DFT results

## Tl2Li2STe3 in C2, biaxial ε_∥ = -0.5%, (001) plane
DFT-r2SCAN results
V/N: 31 Å^3/atom

## AlInN2 in P3m1
DFT-PBEsol results
lowest zone-centre optic mode frequency (negative when imaginary): 142.6 cm^-1
average lattice thermal conductivity at 300 K: 86.41 W/(m K)
phonon thermal conductivity perpendicular to the c-axis at 300 K: 94.49 W/(m K)
κ_L along the c axis at 300 K: 70.24 W/(m K)
average κ_L at 300 K (isotopically pure): 87.28 W/(m K)